DFT results

When a surface Al atom (bonded to 3 O, and to C of the adsorbate; 0.4 Å above the adsorbate-free surface's top heavy atom) beside intact adsorbed CH2 on bare α-Al2O3(0001) (coverage 0.73 per nm²) is calculated with r2SCAN ΔSCF on r2SCAN+rVV10 geometries (remark: its calibration, in a metal, may not carry over), the Al 2p3/2 binding energy (referenced to the vacuum level of the adsorbate-free surface, calibrated to one measured line) is 78.36 eV.
We ran r2SCAN ΔSCF on r2SCAN+rVV10 geometries on an Al atom (in C6H19AlN3; bonded to 3 N, and to O of the surface) of reacted Al(NMe2)3 (turned into C6H19AlN3 (with H from the slab, on Hf and O)) on a-HfO$_{2}$ functionalized with OH at 6.7 groups/nm² (at a coverage of 0.84/nm²) (remark: its lab check passed, but had no case like this; one small patch, and a learned potential made the glass; its calibration, in a metal, may not carry over; other products may be lower) and found that its Al 2p3/2 binding energy (referenced to the vacuum level of the adsorbate-free surface, calibrated to one measured line) is 78.72 eV.
We ran PBEsol ΔSCF on r2SCAN+rVV10 geometries on an Al atom (in C2H6AlCl; bonded to 2 C and Cl, and to F of the surface) of reacted AlMe2Cl (turned into C2H6AlClF (with F from the slab, on Si)) on Si(111), with one F on each top Si atom (coverage 0.87 per nm²) (remark: its lab check passed, but had no case like this; an idealized termination; its calibration, in a metal, may not carry over; other products may be lower) and found that its Al 2p3/2 binding energy (referenced to the vacuum level of the adsorbate-free surface, calibrated to one measured line) is 79.46 eV.
When an Al atom (bonded to O and 2 C, and to F of the surface) of intact adsorbed AlMe2(OiPr) on β-Si$_{3}$N$_{4}$(0001) carrying 6.0 F nm⁻² and 6.0 NH nm⁻² (at a coverage of 0.67/nm²) is calculated with r2SCAN ΔSCF on r2SCAN+rVV10 geometries (remark: its lab check passed, but had no case like this; its calibration, in a metal, may not carry over; at best metastable, as a reacted form is lower), the Al 2p3/2 binding energy (referenced to the vacuum level of the adsorbate-free surface, calibrated to one measured line) is 78.48 eV.
We ran r2SCAN ΔSCF on r2SCAN+rVV10 geometries on a surface Al atom (bonded to 9 Al, and to Si of the adsorbate; 0.2 Å above the adsorbate-free surface's top heavy atom) beside the adsorbed product of the step SiH3(NiPr2) → SiH3* + NiPr2* on uncovered (111) face of aluminum (at a coverage of 0.91/nm²) (remark: its lab check passed, but had no case like this; the product may have lower forms) and found that its binding energy of the Al 2p3/2 photoemission line (zero at the Fermi level, calibrated using one measured line) is 72.50 eV, its ΔE$_{B}$(Al 2p3/2) relative to the substrate line is -0.15 eV, its Al 2p3/2 BE shift from the substrate line (initial-state part only) is -0.18 eV and its screening component of the substrate-referenced aluminum 2p3/2 binding-energy shift is 0.03 eV.
When an Al atom (bonded to C and 2 Cl, and to O of the surface) of intact adsorbed AlMeCl2 on TMS-functionalized α-cristobalite SiO$_{2}$(101) with 2.4 O-TMS and 2.4 OH per nm² (at a coverage of 0.61/nm²) is calculated with PBEsol ΔSCF on r2SCAN+rVV10 geometries (remark: its lab check passed, but had no case like this; one of several forms of this termination; its calibration, in a metal, may not carry over), the Al 2p3/2 binding energy (referenced to the vacuum level of the adsorbate-free surface, calibrated to one measured line) is 79.18 eV.
We ran HSE06 ΔSCF on r2SCAN+rVV10 geometries on a surface Al atom (bonded to 3 N, and to C of the adsorbate; 1.8 Å below the adsorbate-free surface's top heavy atom) beside intact adsorbed CO on F/AlN(0001) at θ = 0.75 F per surface Al (at a coverage of 1.00/nm²) (remark: its lab check passed, but had no case like this; the slab has an unscreened polarization field; the slab's own field lowers the top's lines by roughly 0.55 eV against the substrate's; its calibration, in a metal, may not carry over; a bond of the surface opens) and found that its Al 2p3/2 binding energy (referenced to the vacuum level of the adsorbate-free surface, calibrated to one measured line) is 80.55 eV.
When an Al atom (in C2H6Al; bonded to 2 C, and to 3 Co of the surface) of the adsorbed product of the step AlHMe2 → AlMe2* + H* on uncovered (0001) face of cobalt (at a coverage of 1.19/nm²) is calculated with RPBE ΔSCF on r2SCAN+rVV10 geometries (remark: its lab check passed, but had no case like this; its calibration, in a metal, may not carry over; the product may have lower forms), the binding energy of the Al 2p3/2 photoemission line (zero at the Fermi level, calibrated using one measured line) is 72.34 eV.
We ran PBEsol ΔSCF on r2SCAN+rVV10 geometries on an Al atom (in C2H6Al; bonded to 2 C, and to 2 P of the surface) of the adsorbed product of the step AlMe3 → AlMe2* + Me* on bare InP (110) substrate (at a coverage of 0.68/nm²) (remark: its lab check passed, but had no case like this; its calibration, in a metal, may not carry over; the product may have lower forms) and found that its Al 2p3/2 binding energy (referenced to the vacuum level of the adsorbate-free surface, calibrated to one measured line) is 77.88 eV.
When an Al atom (bonded to 2 C and Cl, and to As of the surface) of intact adsorbed AlMe2Cl on bare GaAs (110) substrate (at a coverage of 0.74/nm²) is calculated with HSE06 ΔSCF on r2SCAN+rVV10 geometries (remark: its lab check passed, but had no case like this; its calibration, in a metal, may not carry over), the Al 2p3/2 binding energy (referenced to the vacuum level of the adsorbate-free surface, calibrated to one measured line) is 78.07 eV.
We ran r2SCAN ΔSCF on r2SCAN+rVV10 geometries on an Al atom (in AlClHO; bonded to O and Cl, and to 2 O of the surface) of the adsorbed product of the step O-AlMeCl* + H2O → O-AlCl(OH)* + CH4 (earlier: AlMe2Cl monomer binds at O-H and loses Me as CH4) on hydroxyl-terminated hexagonal La$_{2}$O$_{3}$(0001) with a surface OH density of 10.0 nm⁻² (at a coverage of 0.83/nm²) (remark: its lab check passed, but had no case like this; one of several forms of this termination; the surface is metastable, as it has a lower form; its calibration, in a metal, may not carry over; the product may have lower forms; a little less sure, as it converged slowly) and found that its Al 2p3/2 binding energy (referenced to the vacuum level of the adsorbate-free surface, calibrated to one measured line) is 77.47 eV.
When a surface Al atom (bonded to 6 Ni and 4 Al, and to Mg of the adsorbate; 0.1 Å below the adsorbate-free surface's top heavy atom) beside adsorbed MgCp2 (with a ligand detached from its metal) on bare NiAl(110) (coverage 1.08 per nm²) is calculated with RPBE ΔSCF on r2SCAN+rVV10 geometries (remark: its lab check passed, but had no case like this; partly dissociated, with a bond stretched by over 18%; its calibration, in a metal, may not carry over), the binding energy of the Al 2p3/2 photoemission line (zero at the Fermi level, calibrated using one measured line) is 72.36 eV.